First-principles data

HSE06 on r2SCAN geometries run on InGaZnO4 in the amorphous state, O atom (of those within 4 Å) whose 1s level changes most at an O vacancy (charge 0) (remark: such values missed their lab check; a learned potential made the glass; some sites may ionize in a larger cell; some sites include a lasting rearrangement of the glass) finished: mean absolute ¹⁷O NQCC (C_Q) of 64 oxygen sites = 3.73 MHz, 64-site minimum of the magnitude of C_Q = eQV_zz/h for O-17 = 0.90 MHz, max abs(C_Q) of ¹⁷O over 64 sites = 6.64 MHz, SD (1σ) of abs(C_Q) for ¹⁷O over 64 sites = 1.31 MHz, mean absolute ¹⁷O NQCC (C_Q) for the 3 sites with a first coordination shell of 2 Ga and 1 Zn = 5.46 MHz, mean absolute ¹⁷O NQCC (C_Q) for the 6 sites with a first coordination shell of 1 Ga and 2 Zn = 4.06 MHz